Computed values

We ran LAK on r2SCAN geometries on an O atom (bonded to 2 Ga and 1 Zn at 1.81 to 1.93 Å) in underdense amorphous InGaZnO4 of density 4.75 g/cm³ (defect-free, quenched sample 4) (remark: such values missed their lab check; a learned potential made the glass) and found that its ¹⁷O quadrupole coupling C_Q (eQV_zz/h) is 4.00 MHz.